{"compound": "a free-standing (001) film of 6 cation layers cut from antipolar orthorhombic (Pbca) Hf0.5Zr0.5O2", "system": "indexed on a 10.0 × 5.2 × 5.1 Å cell, Hf and Zr in alternate planes, bare, doped with 2 N for O and 1 O vacancy per 53 Å² cell, dopants in the second cation layer", "method": "r²SCAN+rVV10", "remark": "this method missed its lab check; includes a lasting rearrangement of the host; includes a move of the O vacancy to the surface; the doped film is only metastable with the dopants in the middle; includes a lasting rearrangement of the host with the dopants in the middle; includes a rearrangement of a face with the dopants in the middle", "ΔE_seg referenced to the centre of the slab (negative favours segregation) [eV per N]": -0.319}